compound	case	functional	remark	result
Si(111) whose top-layer Si atoms each carry one H	etch step (*Si)GeBr3 + Br(g) → *Si• + GeBr4(g) (Br• breaking the last Ge-Si back bond, from the Ge side), surface unit cell of 1.15 nm²	rev-vdW-DF2//r²SCAN+rVV10	r2SCAN+rVV10 missed its lab check on barriers; a barrierless path may exist; semilocal DFT tends to lower or remove radicals' barriers; the saddle covers only a later part of the step	energy barrier from the adsorbed state 0.16 eV; largest cumulative energy rise from any state to a later one on the reaction and desorption pathway 0.39 eV
dried amorphous SiO2 with 1.4 × 10¹⁴ free OH/cm² and strained, exposed surface Si	reaction BCl3 → BCl2* + Cl*, 1.45 nm² surface unit cell	r²SCAN+rVV10	this method missed its lab check on barriers; one patch of a glass that a learned potential made; the slab has a lower form	reaction barrier from the adsorbed state 0.33 eV; ΔETS (vs. separated reactants) -0.27 eV